crystal	symmetry	case	functional	remark	result
Ni3Pt4V	I4/mmm	-	HSE06	-	N(E) within ~0.4 eV of E_F 0.262 states/eV per atom; DOS spin polarization near E_F -24.59 %; max. atomic spin moment m_s 1.346 Bohr magnetons
In2ZrSc9	P4/mmm	Hf_Sc center (site 2 of 4), 11.1% Hf	AM05	-	N(E) within ~0.4 eV of E_F 1.320 states/eV per atom
Te3As4	R-3m	-	HSE06+D3(BJ)	doubtful	N(E) within ~0.4 eV of E_F 0.187 states/eV per atom
Nb6Ta2Ti	C2/m	-	r2SCAN	-	N(E) within ~0.4 eV of E_F 1.340 states/eV per atom
GaPdLa	P-62m	-	r2SCAN+SOC	-	N(E) within ~0.4 eV of E_F 0.585 states/eV per atom
UAu2Sn	R-3m	Pb substituting for Sn, 1 in 8	LDA	-	N(E) within ~0.4 eV of E_F 1.899 states/eV per atom; net magnetic moment of the simulation cell (spin only) 0.000 Bohr magnetons; max. atomic spin moment m_s 1.956 Bohr magnetons
Co8Zr3Sc	R3m	Lu_Sc center, 1 in 4	HSE06	-	N(E) within ~0.4 eV of E_F 0.779 states/eV per atom
NbTi3Zr2N6	P3m1	Bi_Zr center (site 1 of 2), 1 in 8	LDA	-	N(E) within ~0.4 eV of E_F 0.393 states/eV per atom
TiRhCoSn	F-43m	Zn substituting for Sn, 1 in 8	r2SCAN+rVV10	not the ground state	N(E) within ~0.4 eV of E_F 0.284 states/eV per atom; DOS spin polarization near E_F 83.62 %; net magnetic moment of the simulation cell (spin only) 14 Bohr magnetons; max. atomic spin moment m_s 1.573 Bohr magnetons
GaZn3Y4	R-3m	neutral V_Y center (next to 1 Ga and 7 Zn), 32-atom cell	vdW-DF-C09	-	N(E) within ~0.4 eV of E_F 0.845 states/eV per atom
Ga6PtSr	P4/mmm	-	MGGAC	-	N(E) within ~0.4 eV of E_F 0.264 states/eV per atom
Ru3TaB	Pm-3m	neutral V_B center, 35-atom cell	r2SCAN	-	N(E) within ~0.4 eV of E_F 0.357 states/eV per atom
Ti3MoAl2	P-3m1	-	HSE06	-	N(E) within ~0.4 eV of E_F 0.320 states/eV per atom
full-Heusler GaCo2Ti	-	-	MS-B86bl	-	N(E) within ~0.4 eV of E_F 0.375 states/eV per atom; DOS spin polarization near E_F 82.87 %; max. atomic spin moment m_s 0.716 Bohr magnetons
Hf2Zr2NbS10	P3m1	neutral Hf vacancy (site 2 of 2), 45-atom cell	optPBE-vdW	doubtful: the cells may differ in a second way, such as a distortion that only some of them made, so their differences needn't come from the stated change	N(E) within ~0.4 eV of E_F 0.160 states/eV per atom
Ni4IrLa2Sb3	P-4m2	neutral Ni_Sb center (4-fold site), 30-atom cell	GAM	-	N(E) within ~0.4 eV of E_F 0.924 states/eV per atom
Cu2Ni3Co2	I4mm	neutral V_Cu center (next to 8 Cu and 4 Ni), 35-atom cell	PBEsol	-	N(E) within ~0.4 eV of E_F 1.015 states/eV per atom; DOS spin polarization near E_F -59.23 %; net magnetic moment of the simulation cell (spin only) 25.21 Bohr magnetons; max. atomic spin moment m_s 1.712 Bohr magnetons
Si4CSn3	Pmm2	-	optB88-vdW	-	N(E) within ~0.4 eV of E_F 0.175 states/eV per atom
Nb2Se3Te	P-6m2	Cl substituting for Te, 1 in 6	r2SCAN+D3(BJ)	-	N(E) within ~0.4 eV of E_F 0.726 states/eV per atom
Hf2ZrW3N6	P3	-	BEEF-vdW	-	N(E) within ~0.4 eV of E_F 0.174 states/eV per atom; excess enthalpy over a mechanical mixture of P-6 HfWN2 and P-6 ZrWN2 1.467 meV per atom
InPt6Cr	P4/mmm	neutral Cr_Pt center (next to 4 Cr and 8 Pt), 32-atom cell	r2SCAN	-	N(E) within ~0.4 eV of E_F 0.812 states/eV per atom; DOS spin polarization near E_F 48.87 %; net magnetic moment of the simulation cell (spin only) 14.61 Bohr magnetons; max. atomic spin moment m_s 3.056 Bohr magnetons
Al6NiCo5	P2/m	Fe_Al center (site 3 of 3), 1 in 18	HSE06	-	N(E) within ~0.4 eV of E_F 0.292 states/eV per atom; DOS spin polarization near E_F -5.50 %; net magnetic moment of the simulation cell (spin only) 15.69 Bohr magnetons; max. atomic spin moment m_s 3.305 Bohr magnetons
TaNb2Mo3	P4/mmm	-	GAM	-	N(E) within ~0.4 eV of E_F 0.823 states/eV per atom
CoRuMg2Sb2	C2/c	Fe_Co center, 1 in 4	BEEF-vdW	-	N(E) within ~0.4 eV of E_F 0.598 states/eV per atom; DOS spin polarization near E_F -6.89 %; net magnetic moment of the simulation cell (spin only) 3.87 Bohr magnetons; max. atomic spin moment m_s 2.365 Bohr magnetons
TiNb2SiC4	P3m1	neutral V_Nb center (site 1 of 2), 32-atom cell	HSE06	-	N(E) within ~0.4 eV of E_F 0.210 states/eV per atom
Zn3Rh2IrZr3	P31m	-	r2SCAN+SOC	-	N(E) within ~0.4 eV of E_F 0.683 states/eV per atom
PdCoP	P4/nmm	Ni_Co center, 1 in 8	AM05	-	N(E) within ~0.4 eV of E_F 0.352 states/eV per atom
SnCu2SrSb2	P-3m1	-	PBEsol	-	N(E) within ~0.4 eV of E_F 0.197 states/eV per atom
NiLaO3	Imma	-	BEEF-vdW	-	N(E) within ~0.4 eV of E_F 0.310 states/eV per atom; DOS spin polarization near E_F -14.33 %; max. atomic spin moment m_s 0.374 Bohr magnetons
CuNi8	I4/mmm	-	SOGGA	-	N(E) within ~0.4 eV of E_F 1.526 states/eV per atom; DOS spin polarization near E_F -62.01 %; max. atomic spin moment m_s 0.590 Bohr magnetons
Mo2WNbTe8	P-6m2	As_Te center (site 4 of 4), 1 in 32	HISS	doubtful: the cells may differ in a second way, such as a distortion that only some of them made, so their differences needn't come from the stated change	N(E) within ~0.4 eV of E_F 0.257 states/eV per atom
Ru4YP2	P42/mnm	Fe_Ru center, 1 in 16	r2SCAN	-	N(E) within ~0.4 eV of E_F 0.700 states/eV per atom; DOS spin polarization near E_F 0.22 %; net magnetic moment of the simulation cell (spin only) 3.713 Bohr magnetons; max. atomic spin moment m_s 2.875 Bohr magnetons